formula; system; method; remark; ETS − EIS, with the reactants adsorbed separately as the initial state [eV]
CCCH2CH2CHO* + O* → CCCH2CH2CO* + OH* step on the (100) surface of Ir; -; r2SCAN+rVV10//rev-vdW-DF2; the same calculation in rev-vdW-DF2 missed its lab check; 0.62
Hf(NH2)Br* + H* -> Hf(NH2)* + HBr* on Hf/N-terminated HfN (100); -; rev-vdW-DF2; "this method missed its lab check; freeing the products takes more than this barrier; the path's real top is probably higher; probably too high; only an estimate, as no saddle converged; a reactant or product has no intact minimum"; 3.45
reaction Ru(C6H6)(tmm)* + O* → Ru(CH2C(CH)CH2)(C6H6)* + OH* on Ru(0001) precovered with 10.1 O per nm²; 1.59 nm² cell, tmm: trimethylenemethane; optB88-vdW//rev-vdW-DF2; the same calculation in rev-vdW-DF2 missed its lab check on clean surfaces' barriers; 1.06
reaction Rh(C2H4)2(Cp)* + H* → Rh(C2H4)2* + CpH* on Rh(111) precovered with 12.7 H per nm²; simulation cell of 1.57 nm² in the surface plane; optB88-vdW//rev-vdW-DF2; "the same calculation in rev-vdW-DF2 missed its lab check on clean surfaces' barriers; the barrier may be too high, as the path starts above the reactants' lowest state; only an estimate, as no saddle converged"; 2.04
bimolecular surface reaction of MoO2I2 and BH2 adsorbates to MoO2I and BH2I adsorbates on the (111) face of molybdenum; -; r2SCAN+rVV10//rev-vdW-DF2; "the same calculation in rev-vdW-DF2 missed its lab check; a bond is so stretched that an adsorbate may be little more than its pieces; the path's real top is probably higher; only an estimate, as no saddle converged; the top lies below the separated reactants or products"; 1.58